Calculations on Sn-doped 2H-WS₂ (P63/mmc) with 4.17% of W sites substituted (7.7×10²⁰ cm⁻³) (layered crystal in bulk form, neutral dopant superlattice, r2SCAN+rVV10 cell parameters of the undoped host, SOC excluded) with HSE06 on r²SCAN+rVV10 geometries (remark: not checked against measurements; its carriers are neither clearly free nor bound) yield an Ec(0.25 of K→H) − E_CBM in the undoped host of 0.122 eV and a change on doping in the energy of the conduction valley at 0.25 of the way from K to H relative to the band edge of -0.038 eV.
Calculations on O-doped 2H-MoSe₂ (P63/mmc) with 2.08% of Se sites substituted (6.7×10²⁰ cm⁻³) (layered crystal in bulk form, neutral dopant superlattice, r2SCAN+rVV10 cell parameters of the undoped host, SOC excluded) with r²SCAN on r²SCAN+rVV10 geometries (remark: not checked against measurements) yield an Ec(0.25 of K→H) − E_CBM in the undoped host of 0.179 eV, a change on doping in the energy of the conduction valley at 0.25 of the way from K to H relative to the band edge of -0.047 eV, an Ev − Ev,K (undoped host) of 0.322 eV and a doped-minus-undoped depth of the valence valley at K below the valence band edge of 0.062 eV.
With r²SCAN on r²SCAN+rVV10 geometries, we obtain for F-doped 2H-MoSe₂ (P63/mmc, 6.25% of Se sites substituted, 2.0×10²¹ cm⁻³) (bulk layered crystal, periodic neutral dopants, undoped r2SCAN+rVV10 lattice, site symmetry m, no SOC) (remark: not checked against measurements; another form is close in energy, and other methods may prefer it) an Ec(0.25 of K→H) − E_CBM in the undoped host of 0.179 eV, a change on doping in the energy of the conduction valley at 0.25 of the way from K to H relative to the band edge of 0.005 eV, an Ev − Ev,K (undoped host) of 0.322 eV and a doped-minus-undoped depth of the valence valley at K below the valence band edge of -0.002 eV.